{"compound": "MgCp2 adsorbed on 4H-SiC(0001), with one OH on each top Si atom", "system": "coverage 1.02 per nm², intact", "method": "r²SCAN+rVV10", "remark": "an idealized termination", "Bader charge on the adsorbate (net, positive for electron loss) [e]": 0.01, "vacuum level shift upon adsorption [eV]": -0.07}
{"compound": "gas-phase reaction Zr(iPr)(NMe2)3 → ZrH(NMe2)3 + propene", "method": "ωB97M(2)//PBE0-D3(BJ)", "remark": "not checked against measurements", "one-step activation enthalpy at 298 K [kJ mol⁻¹]": 126.7}
{"compound": "free pair of neutral osmium atoms", "system": "lowest electronic state found, relative to the separate atoms", "method": "scalar-relativistic r²SCAN", "remark": "not checked against measurements; lacks spin-orbit coupling, which matters here", "interatomic potential at 1.8 Å [eV]": -1.288, "interatomic potential at 2 Å [eV]": -3.841}
{"compound": "acac* + N2H4* → Hacac* + NH2NH* on Mo(321)", "system": "Hacac: acetylacetone (enol), acac: acetylacetonate", "method": "harmonic transition-state theory on optB88-vdW//rev-vdW-DF2", "remark": "the same calculation in rev-vdW-DF2 missed its lab check on barriers", "log10 of the site-normalized forward rate constant in s⁻¹ at unit coverages, 200 °C": 1.8, "log10 of the site-normalized forward rate constant in s⁻¹ at unit coverages, 300 °C": 3.7, "log10 of the site-normalized forward rate constant in s⁻¹ at unit coverages, 400 °C": 5.0, "log10 of the reverse reaction rate per site in s⁻¹ at unit coverages and 300 °C": 4.6}